DFT results

compound & symmetry & system & method & remark & result & experimental value \\
\hline
zinc-blende CdS & F-43m & (110) surface, 6.3 Å film & GGA-PBE & - & mean NN distance 2.502 angstrom; geometric slab thickness excluding atomic radii 4.437 angstrom; minimum interatomic distance 2.476 angstrom & - \\
In3AsSb2 & I-4m2 & - & LAK & - & computed band gap 0.27 eV & - \\
tetragonal silicon disulfide(1 1 0) surface & I-42d, No. 122 & 10.0 Å thick film & PBE+D3(BJ) & - & computed band gap 2.45 eV & - \\
Zr4N4Cl3Br & - & 2D form & HSE06@PBE & doubtful & electron affinity χ 4.06 eV & - \\
Cu & - & (110) film, about 11 Å thick, with Ag for the outermost Cu & PBE+D3(BJ) & - & electronic density of states near the Fermi level (within about 0.2 eV) 0.291 states/eV per atom & - \\
SrCu2Sb2 & P4/nmm, No. 129 & neutral Cu vacancy (5-fold site), 30-atom supercell, elemental reference states & r²SCAN & - & E_form 0.25 eV & - \\
Ga5PAs4 & R3m & (11-20) surface, 6.0 Å film & LDA & - & electron affinity χ 4.96 eV & - \\
HfTiO4 & Pc & - & HSE & - & computed max. energy gap near EF 4.825 eV; computed energy separation between the highest filled and lowest empty states 4.825 eV & HfTiO4 (orthorhombic, Pbcn): optical gap 3.42 eV (nanostructure, nanocrystalline sputtered film, allowed indirect transition, optical transmission) \\
HfZrO4 (HZO) & P2_1/m, No. 11 & (0 1 0)-oriented surface, 5.4 Å thick film & LDA & doubtful: the cell's symmetry or starting geometry may have kept it from a lower structure & electron affinity χ 2.88 eV & - \\
Ta2MoSi6(0 0 1) surface & C222, No. 21 & 19.6 Å thick film & GGA-PBE & - & electronic density of states near the Fermi level (within about 0.2 eV) 0.497 states/eV per atom & - \\
TaSiC2 & P3m1, No. 156 & - & BLYP & doubtful & electronic density of states near the Fermi level (within about 0.4 eV) 0.192 states/eV per atom & - \\
CuSn4 & Ccce & (110) surface, 8.5 Å film & GGA-PBE & doubtful & electronic density of states near the Fermi level (within about 0.2 eV) 0.430 states/eV per atom & - \\